Simulation summary

When tetragonal NbScSi (I4/mmm, no. 139) is calculated with BEEF-vdW, the density of states within about 0.4 eV of the Fermi energy is 0.893 states/eV per atom.

We ran r2SCAN on orthorhombic CoCaS2 (Pmmn, no. 59) and found that its density of states within about 0.4 eV of the Fermi energy is 0.432 states/eV per atom.

We ran SG4 on a substitutional B impurity at the N site (next to 3 Hf and 3 Zr) in rhombohedral NbZrHfN2 (R3m, no. 160) (25% B substitution) and found that its density of states within about 0.4 eV of the Fermi energy is 0.486 states/eV per atom.

When a substitutional Sb impurity at the vanadium site in tetragonal V2MgO4 (I41/amd, no. 141) (substitution level 1/8) is calculated with HSE06, the density of states within about 0.4 eV of the Fermi energy is 0.032 states/eV per atom, the spin polarization around the Fermi energy is -28.31 %, the M_tot per cell is 4 μB and the largest local magnetic moment (spin contribution) is 1.937 μB.

When a neutral Zr-on-Zn antisite in ZrCu9Zn2 (C2/m) (36-atom cell) is calculated with vdW-DF3-opt1, the density of states within about 0.4 eV of the Fermi energy is 0.476 states/eV per atom.

We ran HSE06 on Zn substituting for In (site 1 of 3) in Au4In7Bi (P-43m) (1 in 14) and found that its density of states within about 0.4 eV of the Fermi energy is 0.302 states/eV per atom.

We ran HSEsol on monoclinic Bi4Y5La3As2Te2 (Cm, no. 8) and found that its density of states within about 0.4 eV of the Fermi energy is 0.281 states/eV per atom.

We ran r2SCAN on a neutral N vacancy defect in cubic Zr4N (Pm-3m, no. 221) (supercell of 40 atoms) and found that its density of states within about 0.4 eV of the Fermi energy is 0.852 states/eV per atom.

We ran r2SCAN+D3(BJ) on neutral Ti on the Zr site in tetragonal ordered Zr0.5Ti0.5PdCuAl (P-4m2, no. 115) (supercell of 32 atoms) and found that its density of states within about 0.4 eV of the Fermi energy is 0.447 states/eV per atom.

We ran TASK on SnSi4C2Ge3 (Cm) and found that its density of states within about 0.4 eV of the Fermi energy is 0.118 states/eV per atom.

We ran HSE06 on SnSi3C2Ge2 (Pm) and found that its density of states within about 0.4 eV of the Fermi energy is 0.040 states/eV per atom.

We ran PBEsol on a substitutional Ga impurity at the Ge site (5-fold site) in tetragonal ZrNi2Ge2 (P4/nmm, no. 129) (substitution level 1/16) and found that its density of states within about 0.4 eV of the Fermi energy is 0.544 states/eV per atom.

When neutral Zr on the Mo site in hexagonal MoZrHfN3 (P63mc, no. 186) (supercell of 48 atoms) is calculated with r2SCAN, the density of states within about 0.4 eV of the Fermi energy is 0.404 states/eV per atom.

We ran r2SCAN on a neutral Co vacancy (next to 2 Co and 10 Ir) in Ir5Co3 (Cmmm) (32-atom cell) and found that its density of states within about 0.4 eV of the Fermi energy is 1.107 states/eV per atom, its spin polarization around the Fermi energy is -16.07 %, its M_tot per cell is 28.26 μB and its largest local magnetic moment (spin contribution) is 2.019 μB.

We ran mTASK on a substitutional Ti impurity at the Al site in G-phase Al12Mn (substitution level 1/24) and found that its density of states within about 0.4 eV of the Fermi energy is 0.320 states/eV per atom.

When Y5GaGe3 (Cm) is calculated with optB88-vdW, the density of states within about 0.4 eV of the Fermi energy is 0.698 states/eV per atom.